Calculated properties

Cd$_2$HfTiO$_6$ (space group No. 146), uniaxially strained by +3% along [0001] | N12 (remark: doubtful) | hole mass (harmonic mean over directions) 1.777 m_e
Na$_2$Mg$_2$AsP (space group No. 115), in the Na$_2$Cd$_2$AsP lattice | DFT-PBEsol | hole mass (harmonic mean over directions) 0.275 m_e
Al4GaInSe6 (space group Cm), +1.12% shear strain between [010] and [001] | r²SCAN+rVV10 | hole mass (harmonic mean over directions) 1.353 m_e
NaSrHgBi (space group No. 216), (001) in-plane biaxial strain of -4.5%, no out-of-plane cell relaxation | PBEsol+D3(BJ) (remark: doubtful: the gap is so narrow that the bands may be inverted) | hole mass (harmonic mean over directions) 0.135 m_e
CsRbLi$_2$GeO$_4$ (space group No. 2) | DFT-PBEsol (remark: doubtful) | hole mass (harmonic mean over directions) 4.082 m_e
PbZnS2 (space group I-42d) | DFT-PBEsol | hole mass (harmonic mean over directions) 1.016 m_e
Ca$_2$SbI (space group No. 156) | DFT (LDA) (remark: doubtful) | hole mass (harmonic mean over directions) 0.806 m_e
delafossite ScCuO2 (space group R-3m), +4.5% biaxial strain in the (0001) plane, other dimensions held | r²SCAN-L (remark: doubtful) | hole mass (harmonic mean over directions) 1.142 m_e
C18H12N2S2 (space group C2) | rVV10 (remark: doubtful) | hole mass (harmonic mean over directions) 2.309 m_e
GaS (space group No. 166), (10-10) biaxial strain, ε = +2% | vdW-DF | hole mass (harmonic mean over directions) 0.594 m_e
Al$_7$P$_5$As$_2$ (space group No. 119) | DFT-PBEsol | hole mass (harmonic mean over directions) 0.337 m_e
SrCaTiO$_4$ (space group No. 63), in the SrCaGeO$_4$ lattice | DFT-r2SCAN (remark: doubtful) | hole mass (harmonic mean over directions) 1.386 m_e